r²SCAN+rVV10 with HSE06 band edges run on rubidium bromide (100)/potassium iodide (100) finished: ΔE_v (film relative to the substrate) = -1.18 eV, ΔE_c (film relative to the substrate) = -0.528 eV
r²SCAN+rVV10 with HSE06 band edges run on titanium dioxide (100) [P4_2/mnm]/Te2SO7 (010) finished: ΔE_v (film relative to the substrate) = 1.76 eV, ΔE_c (film relative to the substrate) = 0.314 eV
r²SCAN+rVV10 with HSE06 band edges run on Ca3PN (100)/Ca4P2O (001), lattice match 2 finished: ΔE_v (film relative to the substrate) = 1.60 eV, ΔE_c (film relative to the substrate) = 1.18 eV
r²SCAN+rVV10 with HSE06 band edges run on Pm-3m KMgF3(110) on Fd-3m Ge(110), fit 2 finished: ΔE_v (film relative to the substrate) = -7.03 eV, ΔE_c (film relative to the substrate) = 2.09 eV
r²SCAN+rVV10 with HSE06 band edges run on AlGaN2 (010) [wurtzite (10-10)]/tin dioxide (110) finished: ΔE_v (film relative to the substrate) = 1.26 eV, ΔE_c (film relative to the substrate) = 2.79 eV
r²SCAN+rVV10 with HSE06 band edges run on hexagonal cadmium sulfide (0001)A/GST (0001) finished: ΔE_v (film relative to the substrate) = -0.914 eV, ΔE_c (film relative to the substrate) = 0.945 eV
r²SCAN+rVV10 with HSE06 band edges run on Ca5P3O12F (11-20)/monoclinic hafnium oxide (10-1) finished: ΔE_v (film relative to the substrate) = -0.895 eV, ΔE_c (film relative to the substrate) = 0.984 eV
r²SCAN+rVV10 with HSE06 band edges run on strontium oxide (100)/tellurium dioxide (100) finished: ΔE_v (film relative to the substrate) = 0.172 eV, ΔE_c (film relative to the substrate) = 0.821 eV
r²SCAN+rVV10 with HSE06 band edges run on sodium chloride (100)/strontium orthovanadate (0001) finished: ΔE_v (film relative to the substrate) = -0.499 eV, ΔE_c (film relative to the substrate) = 0.954 eV
r²SCAN+rVV10 with HSE06 band edges run on magnesium oxide (100)/cubic germanium telluride (100), lattice match 2 finished: ΔE_v (film relative to the substrate) = -2.17 eV, ΔE_c (film relative to the substrate) = 4.24 eV
r²SCAN+rVV10 with HSE06 band edges run on ruthenium diantimonide (010)/CaTa4O11 (10-12) finished: ΔE_v (film relative to the substrate) = 3.44 eV, ΔE_c (film relative to the substrate) = -0.987 eV
r²SCAN+rVV10 with HSE06 band edges run on barium telluride (100)/Sr4P2O (001) finished: ΔE_v (film relative to the substrate) = 0.155 eV, ΔE_c (film relative to the substrate) = 0.293 eV